DFT results

compound  space group  system  experiment  method  remark  formation energy per atom [eV atom⁻¹]
MAX-phase Cr$_2$CGe  -  -  -  PET-OMat-S (machine-learned potential)  -  -0.13
WMo₂ReS₈ (tungsten molybdenum rhenium sulfide)  Pmm2  -  -  rev-vdW-DF2  -  -0.87
ZrTaTi$_2$Si$_4$  #47  -  -  BLYP  doubtful: it includes the strain energy of another functional's geometry  -0.19
Sb$_2$S$_3$  #62  -  formation enthalpy = -158 kJ/mol, or -0.328 eV/atom (orthorhombic)  LAK  doubtful: it includes the strain energy of another functional's geometry  -0.27
In6AlSb7  Cm  -  -  PET-OMat-S (machine-learned potential)  -  -0.11
PbHg$_5$S$_6$  #6  -  -  PBE+D3(BJ)  -  -0.37
AlB$_3$N$_2$As$_2$  #156  -  -  SevenNet-0 (machine-learned potential)  -  -0.21
Al3GaO6  R32  R32 order with 46% unlike pairs  -  MACE-MPA-0 (machine-learned potential)  -  -2.87
Pb$_2$Zn$_3$S$_4$Se  #160  -  -  r²SCAN  doubtful: it includes the strain energy of another functional's geometry  -0.69
Fe$_3$CoPd$_2$  #156  -  -  MS2  doubtful: it includes the strain energy of another functional's geometry  0.08
SnSi$_3$C$_2$Ge$_2$  #6  -  -  vdW-DF-cx  doubtful: it includes the strain energy of another functional's geometry  0.16
HfSnPtSe$_6$  #156  -  -  r²SCAN  doubtful: it includes the strain energy of another functional's geometry  -0.80
CsCu3S2  C2/m  -  -  PBEsol+D3(BJ)  -  -0.60
Cu$_2$HgSiTe$_4$  #82  -  -  PET-MAD-S 1.6 (machine-learned potential)  -  -0.14
rock-salt AgBr  -  -  formation enthalpy = -0.5156 eV/atom (298.15 K)  GGA-PBE  -  -0.44
Ga$_3$AlN$_4$  #6  ordered Pm structure with 38% unlike-atom pairs  -  PBE+D3(BJ)  -  -0.82
FeCoC$_2$  #26  -  -  SevenNet-0 (machine-learned potential)  doubtful: it relaxed to a cell whose proportions differ from the given one's by over 8%  0.40
Y$_4$GaAlAs$_6$  #156  -  -  r²SCAN  -  -0.96
SnGe$_5$  #4  -  -  LAK  doubtful: it includes the strain energy of another functional's geometry  0.29
CdHgZnTe3  P3m1  -  -  GGA-PBEsol  -  -0.29
HgZnSe$_2$  #156  -  -  PET-OMat-S (machine-learned potential)  -  -0.42
Cs$_2$GeF$_6$  #225  -  -  r2SCAN+D3(BJ)  -  -3.04
SnMoS$_2$Se$_2$  #187  -  -  GGA-PBE  doubtful: it includes the strain energy of another functional's geometry  -0.33
BaGeZr$_2$O$_6$  #25  -  -  GGA-PBEsol  -  -2.87